DFT results

Cd3ZnS4 (space group P-43m), +0.5% biaxial strain in the (001) plane; GGA-PBEsol (remark: doubtful); static dielectric constant 9.8
GeScSbTe4 (space group R3m), -1.6% biaxial strain in the (0001) plane; rev-vdW-DF2; lattice constant a 4.119 Å; lattice constant c 42.11 Å; density 6.035 g/cm³; mean distance to the nearest neighbour 2.898 Å; shortest distance from Te to its first shell of neighbours 2.817 Å; longest distance from Te to its first shell of neighbours 3.273 Å
Co3PtPd8Ni4 (space group R3m), at 4 GPa; GGA-PBEsol; volume 12.8 Å³/atom
orthorhombic Al3Hf2C2N3 (space group Imm2, #44); GGA-PBE; calculated band gap 0.20 eV